Calculated properties

- ScLu2AlO6 (C2/m, no. 12): HSE06 calculated lowest direct band-gap energy E_dir 5.527 eV
- LaCo2PtAl2 (Cccm, no. 66): PBEsol mean atomic volume 16.0 Å^3/atom
- Pt2CdAl (P4/mmm, no. 123): r2SCAN ρ_0λ along c 10.31 10⁻¹⁶ Ω m²
- Zr3MoCu2 (P4/mmm, no. 123): LDA calculated energy band gap 0.00 eV
- MgBi2Te4 (R-3m), +2.4% shear strain between [0001] and [1-100]: SevenNet-l3i5+D3(BJ) (machine-learned potential) (remark: without LO-TO splitting) top zone-centre optical mode 189 cm⁻¹
- WC-type ruthenium monoboride, (11-20) in-plane biaxial strain of +1.2%: HLE17 density of states within about 0.2 eV of the Fermi energy 0.320 states/eV per atom, mean Fermi speed 6.138 10⁵ m/s
- TiRu2NiAl2 (Cmmm, no. 65), in the TiRu2RhAl2 lattice: HSE06 density of states within about 0.2 eV of the Fermi energy 0.172 states/eV per atom
- Ba4NaCuO6 (C2/m, no. 12): MACE-MPA-0 (machine-learned potential) mean atomic volume 18.3 Å^3/atom
- In2AlGaP2Sb2 (Pm, no. 6): SG4 (remark: doubtful: the gap is so narrow that the bands may be crossed or inverted) calculated energy band gap 0.05 eV
- InNbCu4 (F-43m, no. 216): PBEsol (remark: without LO-TO splitting) top zone-centre optical mode 330 cm⁻¹
- LiAgGa2Se4 (I-4, no. 82): r2SCAN+D3(BJ) formation energy from the elements -0.79 eV/atom
- TiGaSi (Cmcm, no. 63): PBEsol+DMFT largest persistent d-electron local moment in the paramagnet 0.124 μB, largest equal-time local magnetic moment of any d shell 1.637 μB, quasiparticle mass renormalization 1.125
- NbWTiC3 (P3m1, no. 156): PET-MAD-S 1.6 (machine-learned potential) C44 63.62 GPa, Poisson's ratio (Voigt–Reuss–Hill average) 0.351, aggregate compressional wave velocity V_P 6.189 km s⁻¹, speed of sound (shear waves, polycrystal) 2.967 km s⁻¹, elastic-constant Debye temperature T_D 418.5 K
- PdPt2Cu (P4/mmm, no. 123): r2SCAN mean atomic volume 14.3 Å^3/atom
- CsKLi2ZrS4 (P2): PET-OMAD-S (machine-learned potential) wavenumber of the lowest-lying optical phonon at the Brillouin zone centre (negative if imaginary) 30.26 cm⁻¹
- RbGaCl3 (C2/m, no. 12): r2SCAN mean atomic volume 32.4 Å^3/atom